{"formula": "gas-phase reaction Ru(C2H4)(CO)4 → Ru(CO)4 + C2H4", "xc": "ωB97M-V//PBE0-D3(BJ)", "remark": "this method missed its lab check", "Gibbs free energy change of the reaction at 700 K and 1 bar [kJ mol⁻¹]": 4}
{"formula": "gas-phase reaction LaCp2(iBu) → LaCp2 + iBu", "xc": "ωB97M-V//PBE0-D3(BJ)", "remark": "not checked against measurements", "Gibbs free energy change of the reaction at 700 K and 1 bar [kJ mol⁻¹]": 128}
{"formula": "the gas-phase reaction [W(OMe)5]2 → 2 W(OMe)5", "xc": "ωB97M-V//PBE0-D3(BJ)", "remark": "not checked against measurements; a ground state's spin is unsure", "Gibbs free energy change of the reaction at 700 K and 1 bar [kJ mol⁻¹]": -3}